{"compound": "BeZn2S3", "space_group": "Imm2", "system": "(010) surface, 11.0 Å film", "method": "PBEsol", "specific surface energy [J/m²]": 0.57}
{"compound": "Be1 N2 O1 Sr3 (110) surface", "space_group": "No. 123", "system": "13.2 Å thin film", "method": "LDA", "remark": "doubtful: it includes the strain energy of another functional's geometry", "specific surface energy [J/m²]": 0.69}